First-principles data

We ran r²SCAN on a single N-for-O substitution in a low-density model of amorphous InGaZnO4 at 5.24 g/cm³ (charge 0, with N bonded to Ga at 1.89 Å, Zn at 1.95 Å, In at 2.12 Å) (remark: a learned potential made the glass) and found that its Bader charge q_Bader of that N is -1.14 e. When substitutional N on the O site in amorphous Ga-Zn-O (Ga:Zn = 1:1) (defect with q = 0, N coordination: 2 × Ga (1.88, 1.90 Å) + 1 × Zn (1.96 Å)) is calculated with r²SCAN (remark: a learned potential made the glass), the Bader charge q_Bader of that N is -1.15 e. When N on O's site in amorphous In-Zn oxide (In:Zn = 1:3) (charge 0, with N bonded to Zn at 1.95 Å, Zn at 1.97 Å, Zn at 1.99 Å, Zn at 2.04 Å) is calculated with r²SCAN (remark: a learned potential made the glass), the Bader charge q_Bader of that N is -1.24 e. When substitutional N on the O site in amorphous In-Ga-O (In:Ga = 1:5) (0 charge state, N coordinated to three Ga atoms at 1.91, 1.93 and 1.94 Å) is calculated with r²SCAN (remark: a learned potential made the glass), the Bader charge q_Bader of that N is -1.15 e. When a substitutional nitrogen impurity (N_O) in amorphous In-Ga-Zn-O of composition In:Ga:Zn = 1:4:1 (defect with q = 0, N coordination: 2 × Ga (1.87, 1.92 Å) + 1 × Zn (1.94 Å)) is calculated with r²SCAN (remark: a learned potential made the glass), the Bader charge q_Bader of that N is -1.15 e. We ran r²SCAN on substitutional N on the O site in amorphous In-Zn-O (In:Zn = 1:1) (charge 0, with N bonded to Zn at 1.99 Å, Zn at 2.01 Å, In at 2.09 Å, In at 2.24 Å) (remark: a learned potential made the glass) and found that its Bader charge q_Bader of that N is -1.19 e. We ran r²SCAN on a substitutional nitrogen impurity (N_O) in amorphous In-Ga-Zn-O of composition In:Ga:Zn = 4:2:3 (charge 0, with N bonded to Zn at 1.93 Å, In at 2.13 Å, In at 2.22 Å, In at 2.55 Å) (remark: a learned potential made the glass) and found that its Bader charge q_Bader of that N is -1.14 e. When N on O's site in amorphous In-Ga-Zn oxide (In:Ga:Zn = 4:1:1) (charge 0, with N bonded to Ga at 1.97 Å, In at 2.15 Å, In at 2.25 Å, In at 2.55 Å) is calculated with r²SCAN (remark: a learned potential made the glass), the Bader charge q_Bader of that N is -1.25 e. When substitutional N on the O site in amorphous Ga-Zn-O (Ga:Zn = 5:1) (0 charge state, N coordinated to three Ga atoms at 1.92, 1.94 and 1.96 Å) is calculated with r²SCAN (remark: a learned potential made the glass), the Bader charge q_Bader of that N is -1.20 e. When a substitutional nitrogen impurity (N_O) in amorphous In-Ga-Zn-O of composition In:Ga:Zn = 3:2:1 (charge 0, with N bonded to Ga at 2.03 Å, In at 2.12 Å, Ga at 2.15 Å, In at 2.19 Å) is calculated with r²SCAN (remark: a learned potential made the glass), the Bader charge q_Bader of that N is -1.19 e. We ran r²SCAN on a substitutional nitrogen impurity (N_O) in amorphous In-Ga-Zn-O of composition In:Ga:Zn = 1:3:2 (defect with q = 0, N coordination: 2 × Ga (1.87, 1.93 Å) + 1 × Zn (1.93 Å)) (remark: a learned potential made the glass) and found that its Bader charge q_Bader of that N is -1.20 e. We ran r²SCAN on a substitutional nitrogen impurity (N_O) in amorphous In-Ga-Zn-O of composition In:Ga:Zn = 2:1:2 (defect charge state 0, N forming bonds of 1.93 Å with Zn and of 2.14 and 2.16 Å with In) (remark: a learned potential made the glass) and found that its Bader charge q_Bader of that N is -1.18 e. We ran r²SCAN on a substitutional nitrogen impurity (N_O) in amorphous In-Ga-Zn-O of composition In:Ga:Zn = 1:2:1 (defect charge state 0, N forming bonds of 1.92 Å with Ga and of 2.11 and 2.19 Å with In) (remark: a learned potential made the glass) and found that its Bader charge q_Bader of that N is -1.14 e. We ran r²SCAN on a substitutional nitrogen impurity (N_O) in amorphous In-Ga-Zn-O of composition In:Ga:Zn = 2:1:1 (charge 0, with N bonded to Zn at 1.92 Å, In at 2.13 Å, In at 2.15 Å, In at 2.21 Å) (remark: a learned potential made the glass) and found that its Bader charge q_Bader of that N is -1.27 e. We ran r²SCAN on substitutional N on the O site in amorphous In-Zn-O (In:Zn = 1:5) (charge 0, with N bonded to Zn at 1.97 Å, Zn at 2.01 Å, In at 2.19 Å, In at 2.31 Å) (remark: a learned potential made the glass) and found that its Bader charge q_Bader of that N is -1.19 e. We ran r²SCAN on N on O's site in amorphous In-Zn oxide (In:Zn = 2:1) (charge 0, with N bonded to Zn at 2.06 Å, Zn at 2.08 Å, In at 2.20 Å, In at 2.37 Å) (remark: a learned potential made the glass) and found that its Bader charge q_Bader of that N is -1.22 e.